| Formula | Case | Functional | Remark | Result |
|---|---|---|---|---|
| amorphous InGaZnO4 | O atom (bonded to 3 In and 1 Ga; 3.26 Å from the defect) at interstitial H (charge +1; as a hydroxyl; nearest metals Zn at 2.5 Å, Zn at 2.5 Å, In at 2.6 Å, In at 2.8 Å and In at 3.1 Å) | r²SCAN | such values missed their lab check; a learned potential made the glass; includes a lasting rearrangement of the glass | quadrupole coupling C_Q of ¹⁷O 2.89 MHz; field-gradient asymmetry η 0.62 |
| amorphous In-Zn-O with In:Zn = 1:3 | O atom (bonded to 2 In and 2 Zn; 3.10 Å from the defect) at an O vacancy holding one H (charge -1; as H on metal; the missing O was bonded to 1 In and 3 Zn; nearest metals Zn at 2.0 Å, Zn at 2.1 Å, Zn at 2.4 Å, In at 2.5 Å and Zn at 3.1 Å) | HSE06 on r²SCAN geometries | such values missed their lab check; a learned potential made the glass; it may ionize in a larger cell; metals trap two of the electrons, and in HSE06 such forms are almost never as stable as charge +1; includes a lasting rearrangement of the glass | quadrupole coupling C_Q of ¹⁷O 3.38 MHz |
| amorphous oxide with a metal composition of In:Ga:Zn = 2:1:1 | O atom (bonded to 2 Ga and 1 Zn; 3.20 Å from the defect) at interstitial H (charge -1; as a hydroxyl; nearest metals Ga at 2.4 Å, In at 2.5 Å, In at 2.6 Å, Zn at 2.7 Å and In at 3.0 Å) | HSE06 on r²SCAN geometries | such values missed their lab check; a learned potential made the glass; it may ionize in a larger cell; metals trap two of the electrons, and in HSE06 such forms are almost never as stable as charge +1 | quadrupole coupling C_Q of ¹⁷O 4.89 MHz |
| amorphous Ga2O3 | O atom (bonded to 3 Ga at 1.83 to 1.91 Å), defect-free, quenched sample 1 | LAK on r²SCAN geometries | such values missed their lab check; a learned potential made the glass | quadrupole coupling C_Q of ¹⁷O 5.64 MHz |
| amorphous oxide with a metal composition of In:Ga:Zn = 4:2:3 | O atom (bonded to 1 In and 3 Zn at 1.96 to 2.20 Å), defect-free, quenched sample 5 | LAK on r²SCAN geometries | such values missed their lab check; a learned potential made the glass | quadrupole coupling C_Q of ¹⁷O 1.43 MHz |
| amorphous oxide with a metal composition of In:Ga:Zn = 1:2:1 | O atom (bonded to 2 Ga and 1 Zn; 3.49 Å from the defect) at an O vacancy holding one H (charge -1; as H on metal; the missing O was bonded to 1 Ga and 3 Zn; nearest metals Zn at 1.7 Å, Zn at 1.8 Å, Zn at 2.3 Å, Ga at 2.8 Å and In at 3.5 Å) | LAK on r²SCAN geometries | such values missed their lab check; a learned potential made the glass; metals trap two of the electrons, and in HSE06 such forms are almost never as stable as charge +1 | quadrupole coupling C_Q of ¹⁷O 4.96 MHz |
| amorphous oxide with a metal composition of In:Ga:Zn = 4:1:1 | O atom (bonded to 4 In; 3.46 Å from the defect) at interstitial H (charge -1; as a hydroxyl; nearest metals Ga at 2.4 Å, In at 2.6 Å, In at 2.7 Å, In at 2.8 Å and In at 3.2 Å) | HSE06 on r²SCAN geometries | such values missed their lab check; a learned potential made the glass; metals trap two of the electrons, and in HSE06 such forms are almost never as stable as charge +1; includes a lasting rearrangement of the glass | quadrupole coupling C_Q of ¹⁷O -1.24 MHz |
| amorphous oxide with a metal composition of In:Ga:Zn = 1:3:2 | O atom (bonded to 2 Ga and 1 Zn; 3.10 Å from the defect) at an O vacancy (charge +2; the missing O was bonded to 1 In, 1 Ga and 2 Zn; nearest metals In at 2.4 Å, Zn at 2.5 Å, Zn at 2.8 Å, Ga at 3.0 Å and Ga at 3.3 Å) | LAK on r²SCAN geometries | such values missed their lab check; a learned potential made the glass | quadrupole coupling C_Q of ¹⁷O 4.71 MHz |
| amorphous In-Zn-O with In:Zn = 1:1 | O atom (bonded to 2 In and 1 Zn; 3.07 Å from the defect) at an O vacancy (charge +2; the missing O was bonded to 4 In; nearest metals In at 1.8 Å, In at 2.3 Å, In at 2.7 Å, In at 2.7 Å and In at 3.4 Å) | r²SCAN | such values missed their lab check; a learned potential made the glass; the structure isn't a minimum in HSE06; includes a lasting rearrangement of the glass | quadrupole coupling C_Q of ¹⁷O 5.85 MHz; field-gradient asymmetry η 0.55 |
| amorphous In-Ga-O with In:Ga = 1:1 | O atom (bonded to 1 In and 2 Ga; to 2 In and 2 Ga without the defect; 2.47 Å from the defect) at an O vacancy holding two H (charge 0; as two H on metals; the missing O was bonded to 1 In and 2 Ga; nearest metals Ga at 1.8 Å, In at 2.1 Å, Ga at 2.9 Å, Ga at 3.0 Å and Ga at 3.3 Å) | LAK on r²SCAN geometries | such values missed their lab check; a learned potential made the glass; includes a lasting rearrangement of the glass | quadrupole coupling C_Q of ¹⁷O 4.96 MHz |
| amorphous oxide with a metal composition of In:Ga:Zn = 10:1:1 | O atom (bonded to 3 In; 3.36 Å from the defect) at an O vacancy holding one H (charge -1; as H on metal; the missing O was bonded to 3 In and 1 Zn; nearest metals In at 1.7 Å, In at 2.0 Å, In at 2.3 Å, In at 3.5 Å and In at 3.9 Å) | LAK on r²SCAN geometries | such values missed their lab check; a learned potential made the glass; it may ionize in a larger cell; metals trap two of the electrons, and in HSE06 such forms are almost never as stable as charge +1 | quadrupole coupling C_Q of ¹⁷O 5.52 MHz |
| amorphous In-Zn-O with In:Zn = 1:5 | O atom (bonded to 3 Zn; to 4 Zn without the defect; 2.55 Å from the defect) at an O vacancy holding one H (charge +1; as H on metal; the missing O was bonded to 1 In and 4 Zn; nearest metals Zn at 1.8 Å, Zn at 2.2 Å, In at 2.2 Å, Zn at 2.6 Å and Zn at 2.7 Å) | HSE06 on r²SCAN geometries | such values missed their lab check; a learned potential made the glass | quadrupole coupling C_Q of ¹⁷O 3.35 MHz |
| amorphous oxide with a metal composition of In:Ga:Zn = 2:1:2 | O atom (bonded to 1 In, 1 Ga and 2 Zn at 1.87 to 2.16 Å), defect-free, quenched sample 2 | LAK on r²SCAN geometries | such values missed their lab check; a learned potential made the glass; the sign means little, as η is near 1 | quadrupole coupling C_Q of ¹⁷O 2.42 MHz |
| amorphous Ga-Zn-O with Ga:Zn = 1:1 | O atom (bonded to 3 Ga and 1 Zn at 1.89 to 2.01 Å), defect-free, quenched sample 2 | HSE06 on r²SCAN geometries | such values missed their lab check; a learned potential made the glass | quadrupole coupling C_Q of ¹⁷O 2.83 MHz |
| amorphous Ga-Zn-O with Ga:Zn = 1:5 | O atom (bonded to 4 Zn; 3.20 Å from the defect) at an O vacancy (charge +2; the missing O was bonded to 1 Ga and 3 Zn; nearest metals Zn at 2.3 Å, Zn at 2.4 Å, Ga at 2.7 Å, Zn at 2.7 Å and Zn at 3.2 Å) | HSE06 on r²SCAN geometries | such values missed their lab check; a learned potential made the glass | quadrupole coupling C_Q of ¹⁷O 2.88 MHz |
| amorphous oxide with a metal composition of In:Ga:Zn = 2:2:1 | O atom (bonded to 2 In, 1 Ga and 1 Zn; 3.03 Å from the defect) at interstitial H (charge +1; as a hydroxyl; nearest metals Ga at 2.3 Å, Ga at 2.5 Å, Ga at 2.6 Å, In at 2.7 Å and In at 3.5 Å) | HSE06 on r²SCAN geometries | such values missed their lab check; a learned potential made the glass; includes a lasting rearrangement of the glass | quadrupole coupling C_Q of ¹⁷O -3.40 MHz |
| amorphous In-Ga-Zn oxide (In:Ga:Zn = 2:3:1) | O atom (bonded to 2 In and 2 Zn; 3.78 Å from the defect) at an O vacancy (charge 0; the missing O was bonded to 2 In, 1 Ga and 1 Zn; nearest metals Ga at 1.6 Å, In at 1.7 Å, Zn at 2.1 Å, In at 2.5 Å and In at 3.5 Å) | HSE06 on r²SCAN geometries | such values missed their lab check; a learned potential made the glass | quadrupole coupling C_Q of ¹⁷O -1.87 MHz |
| amorphous oxide with a metal composition of In:Ga:Zn = 1:1:4 | O atom (bonded to 2 Ga and 2 Zn at 1.91 to 2.05 Å), defect-free, quenched sample 2 | r²SCAN with semicore states | such values missed their lab check; a learned potential made the glass; the sign means little, as η is near 1 | quadrupole coupling C_Q of ¹⁷O -2.25 MHz |
| amorphous In-Ga-O with In:Ga = 3:1 | O atom (bonded to 3 In and 1 Ga; 2.76 Å from the defect) at an O vacancy (charge 0; the missing O was bonded to 3 In and 1 Ga; nearest metals Ga at 1.6 Å, In at 1.9 Å, In at 2.4 Å, In at 2.5 Å and In at 3.7 Å) | LAK on r²SCAN geometries | such values missed their lab check; a learned potential made the glass; the sign means little, as η is near 1 | quadrupole coupling C_Q of ¹⁷O -2.46 MHz |
| amorphous In-Ga-O with In:Ga = 1:5 | O atom (bonded to 3 Ga; 3.16 Å from the defect) at an O vacancy holding one H (charge -1; as H on metal; the missing O was bonded to 3 Ga; nearest metals Ga at 1.8 Å, Ga at 1.9 Å, Ga at 2.2 Å, Ga at 3.3 Å and Ga at 3.9 Å) | LAK on r²SCAN geometries | such values missed their lab check; a learned potential made the glass; metals trap two of the electrons, and in HSE06 such forms are almost never as stable as charge +1 | quadrupole coupling C_Q of ¹⁷O -4.26 MHz |
| amorphous In-Ga-Zn oxide (In:Ga:Zn = 1:1:2) | O atom (bonded to 1 Ga and 2 Zn; to 1 In, 1 Ga and 2 Zn without the defect; 2.45 Å from the defect) at an O vacancy (charge +2; the missing O was bonded to 1 In, 1 Ga and 2 Zn; nearest metals Zn at 2.4 Å, Zn at 2.4 Å, Ga at 2.6 Å, Zn at 3.3 Å and Ga at 3.4 Å) | r²SCAN | such values missed their lab check; a learned potential made the glass; includes a lasting rearrangement of the glass | quadrupole coupling C_Q of ¹⁷O 4.49 MHz; field-gradient asymmetry η 0.53 |
| amorphous In-Ga-Zn oxide (In:Ga:Zn = 3:1:2) | O atom (bonded to 2 In and 1 Ga at 1.83 to 2.28 Å), defect-free, quenched sample 7 | r²SCAN | such values missed their lab check; a learned potential made the glass | quadrupole coupling C_Q of ¹⁷O 4.79 MHz; field-gradient asymmetry η 0.63 |
| amorphous oxide with a metal composition of In:Ga:Zn = 2:1:3 | O atom (bonded to 1 In, 1 Ga and 2 Zn; 2.77 Å from the defect) at an O vacancy holding one H (charge +1; as H on metal; the missing O was bonded to 1 In, 2 Ga and 1 Zn; nearest metals Ga at 1.8 Å, Zn at 2.0 Å, Ga at 2.3 Å, In at 2.6 Å and In at 3.3 Å) | r²SCAN | such values missed their lab check; a learned potential made the glass | quadrupole coupling C_Q of ¹⁷O 1.93 MHz; field-gradient asymmetry η 0.61 |
| amorphous In-Ga-Zn oxide (In:Ga:Zn = 3:1:1) | O atom (bonded to 1 In and 2 Ga; 3.09 Å from the defect) at interstitial H (charge -1; as a hydroxyl; nearest metals Ga at 2.5 Å, In at 2.7 Å, In at 3.0 Å, In at 3.0 Å and In at 3.3 Å) | r²SCAN | such values missed their lab check; a learned potential made the glass; it may ionize in a larger cell; metals trap two of the electrons, and in HSE06 such forms are almost never as stable as charge +1; includes a lasting rearrangement of the glass | quadrupole coupling C_Q of ¹⁷O 5.49 MHz; field-gradient asymmetry η 0.19 |